CaRh₂GaSi in I4mm, No. 107, (100) face, 6.2 Å film
functional: SevenNet-l3i5 (machine-learned potential)
surface energy: 1.30 J/m2

Ni3Si4 in R-3m, (11-20) surface, 7.2 Å film
functional: HSE06
work function: 5.07 eV

Y2Ni2Se in R-3m, (11-20) surface, 7.8 Å film
functional: HSE06
remark: doubtful
work function: 3.27 eV

HfZrN in P3m1, No. 156, (112̄0) face, 8.1 Å film
functional: r2SCAN
calculated band gap: 0.00 eV

PtPd2Te3Se3, neutral Pd-on-Te antisite in a sheet, 36-atom cell, from the pure elements
functional: PBEsol
formation energy: 1.52 eV

WRu₂Zn in Fm3̄m, No. 225, neutral zinc on the tungsten site (Zn_W), 32-atom cell
functional: HSE06
density of states within about 0.4 eV of the Fermi level: 0.270 states/eV per atom

SrMgSc2Au4 in R-3m, Ti substituting for Sc, 1 in 8
functional: r2SCAN
lattice constant a: 4.669 Å
lattice constant c: 27.62 Å
mean distance from the doped site to its 7 nearest neighbours: 2.749 Å
change in volume per atom: -0.723 %

CrIr₅ in P4/mmm, No. 123
functional: HSE06
remark: doubtful: it includes the strain energy of another functional's geometry
formation energy: 0.13 eV/atom

GeS2 in I-42d, Mn substituting for Ge, 1 in 10
functional: r2SCAN
lattice constant a: 5.658 Å
lattice constant c: 8.977 Å
mean distance from the doped site to its 4 nearest neighbours: 2.212 Å
change in volume per atom: -0.824 %

In₁₀N₂AsP₅Sb₂ in Pm, No. 6
functional: PBEsol
density of states within about 0.4 eV of the Fermi level: 0.096 states/eV per atom
energy of mixing from In5NAs3Sb and In5NP3Sb in the R3m structure: 1.756 meV/atom

Ru2CoNi3Al6 in P3m1, neutral Co vacancy, 48-atom cell
functional: r2SCAN
mean outward shift of the defect site's first shell of neighbours: 0.007 Å
largest shift of a host atom: 0.064 Å

Ni₂V₂O₇ (nickel pyrovanadate) in C2/c, No. 15
functional: r2SCAN
remark: not the ground state
net magnetic moment: 0.36 μB/atom

LaIr₂GeP in P4/nmm, No. 129, (100) face, 6.2 Å film
functional: r2SCAN+SOC
work function: 3.97 eV

LuFe4Ge2, (100) film, about 10 Å thick
functional: HSE06
density of states within about 0.2 eV of the Fermi level: 0.406 states/eV per atom
spin polarisation near the Fermi level: -16.94 %
largest spin moment on one atom: 3.136 μB

Y6In2N in Fm-3m, (111) surface, 11.1 Å film
functional: HSE06
calculated band gap: 0.00 eV

Ba5InGa2 in Fmmm, Zn substituting for Ga, 1 in 8
functional: r2SCAN+SOC
density of states within about 0.4 eV of the Fermi level: 1.032 states/eV per atom

Ni₃Sn in I4/mmm, No. 139, (100) face, 3.8 Å film
functional: HSE06
remark: doubtful: it includes the strain energy of another functional's geometry
surface energy: 1.90 J/m2

Fe₃Co₃Pt₂ in Fmmm, No. 69
functional: EAM (force field)
bulk modulus: 178 GPa

Cd2Zn3Se2Te3 in Cm
functional: HLE16
hole mass (harmonic mean over directions): 0.381 m_e

TiRh₄Zn₂Ge in P4/mmm, No. 123, substitutional silicon on the germanium site (Si_Ge), 1 in 4
functional: r2SCAN+SOC
density of states within about 0.4 eV of the Fermi level: 0.312 states/eV per atom

BaNi₂Cu₃ in Cmcm, No. 63, substitutional palladium on the nickel site (Pd_Ni), 1 in 8
functional: vdW-DF-cx
remark: doubtful: it includes the strain energy of another functional's geometry
substitution energy: -0.49 eV

Ru₄Co in R3̄m, No. 166, (0001) face, 10.6 Å film
functional: PBEsol
surface energy: 2.72 J/m2

CdHgSSe in P3m1
functional: PBEsol
elastic constant C33: 87.85 GPa
elastic constant C44: 12.79 GPa
Poisson's ratio (Hill average): 0.375

Hf₃Ti₂S₁₀, two-dimensional crystal
functional: PBEsol
electron affinity: 5.64 eV

AuHS in Aem2, No. 39, two-dimensional crystal, 1 layer
functional: HSE12
electron affinity: 2.39 eV

CaO₂ (calcium peroxide), (001)-oriented film, about 14 Å thick, with Mg for the outermost Ca
functional: PBEsol
electron affinity: 3.48 eV

Hf₂FeN₂ in I4/mmm, No. 139
functional: r2SCAN
density: 12.52 g/cm³
mean distance to the nearest neighbour: 2.058 Å
mean distance from Fe to its 2 nearest neighbours: 1.943 Å

BaTeS₂ in P4mm, No. 99
functional: LDA
density of states within about 0.4 eV of the Fermi level: 0.245 states/eV per atom

Rh₃Ga₂Al₂ in R3̄m, No. 166, (0001) face, 6.7 Å film
functional: WC
calculated band gap: 0.00 eV

HfVS₂Se₂ in Pm, No. 6, two-dimensional crystal, 1 layer
functional: HISS
remark: doubtful
work function: 6.94 eV

ScZr₂Au₆ in C2/m, No. 12, neutral scandium on the zirconium site (Sc_Zr), 27-atom cell, from the pure elements
functional: HSE06
remark: doubtful: it includes the strain energy of another functional's geometry
formation energy: -0.57 eV

Nb3CrAl2C2 in P3m1, (11-20) surface, 7.6 Å film
functional: LDA
remark: doubtful: it includes the strain energy of another functional's geometry
surface energy: 3.04 J/m2